{"formula": "amorphous In-Ga-Zn-O (In:Ga:Zn = 3:1:2)", "case": "Zn atom (neighbours O at 1.99, 2.05, 2.05 and 2.14 Å; H at 1.82 Å; nearest metal In at 2.74 Å; 1.82 Å from the defect) at interstitial H (charge -1; as H on metal; nearest metals Zn at 1.8 Å, In at 1.9 Å, In at 2.8 Å, Zn at 3.1 Å and Ga at 3.3 Å)", "xc": "HSE06 ΔSCF on r²SCAN geometries", "remark": "not checked against measurements; a learned potential made the glass; usually not the lowest form at this charge; without the cell's charged background, about 0.2 eV higher per unit of positive charge", "E_B(Zn 2p) − ⟨E_B(Zn 2p, defect-free film)⟩ [eV]": -0.18}